DFT results

Calculations on Si2O3 (silicon sesquioxide) (P-62c, hexagonal) with DFT-r2SCAN yield a crystal density of 2.25 g/cc, a formation energy ΔEcp relative to the most competing phases of 139 meV atom⁻¹ and a cohesive energy (E_coh) of 6.15 eV/atom.